- zinc-blende gallium monoarsenide, Va_Ga-mediated B_Ga diffusion, -3 charge state: RPA+ on HSE06's orbitals (remark: this method missed its lab check) migration barrier (in all three dimensions) 2.97 eV
- rutile germanium(IV) oxide, interstitial Cu (Cu_i) diffusion, +1 charge state: hybrid DFT (HSE06) migration barrier (along [0 0 1]) 0.11 eV
- zircon-type hafnium(IV) silicate, interstitial Zr (Zr_i) diffusion, +4 charge state: hybrid DFT (HSE06) migration barrier (along [0 0 1]) 1.47 eV
- D03 TaW3, vacancy-mediated W self-diffusion, path: the easiest: r2SCAN on a learned potential's paths migration barrier 3.15 eV
- hexagonal lanthanum sesquioxide, interstitial B (B_i) diffusion, -1 charge state, unpaired electrons: 2: hybrid DFT (HSE06) (remark: If the spin changes on the way, to 0 unpaired electrons, the barrier in r2SCAN could be as low as 1.32 eV; If the spin changes on the way, to 0 unpaired electrons, the barrier in HSE06 could be as low as 1.39 eV; this method missed its lab check) migration barrier (within the (0 0 1) plane) 1.94 eV
- α-quartz silicon(IV) oxide, Va_O-mediated N_O diffusion, -1 charge state: hybrid DFT (HSE06) (remark: At the highest saddle the closed shell isn't the lowest electronic state; this method missed its lab check) migration barrier (along [0 0 1]) 5.11 eV
- monoclinic zirconium(IV) oxide, interstitial Pt (Pt_i) diffusion, +2 charge state: RPA+ on HSE06's orbitals (remark: this method missed its lab check) migration barrier (along [1 0 1]) 3.89 eV
- wurtzite gallium mononitride, Va_Ga-mediated Sn_Ga diffusion, -2 charge state: RPA+ on HSE06's orbitals (remark: this method missed its lab check) migration barrier (within the (0 0 1) plane) 2.45 eV